- Rb2SO2F4 in I4/mmm: r²SCAN+D3(BJ) (remark: without LO-TO splitting) highest zone-center phonon 1166 cm⁻¹
- monoclinic At2Cl in #5: DFT (LDA) formation energy -0.36 eV per atom
- InGa3PAs3 in Pmm2: PET-MAD-S 1.6 (machine-learned potential) formation energy -0.43 eV per atom
- monoclinic ordered In0.5Ga0.5S in #11, +0.8% isotropic strain within the (010) plane: DFT (r2SCAN) (remark: without LO-TO splitting) highest zone-center phonon 427 cm⁻¹
- HfZnIn in P63/mmc: DFT (r2SCAN) resistivity from phonons at 300 K (in the basal plane) 47.79 μΩ cm, resistivity from phonons at 300 K (along c) 14.36 μΩ cm, electron-phonon coupling constant λ 0.310, electrons' mean free path at 300 K 8.456 nm
- monoclinic SrCaHf3O8 in #8: DFT (r2SCAN) calculated band gap 4.78 eV
- monoclinic Sn4PbGeS2Te4 in #8: DFT (PBEsol) formation energy -0.31 eV per atom
- tetragonal Ag2CdVTe4 in #121, -1.5% strain along the [001] axis, no transverse cell relaxation: SevenNet-0 (machine-learned potential) (remark: without LO-TO splitting) highest zone-center phonon 202 cm⁻¹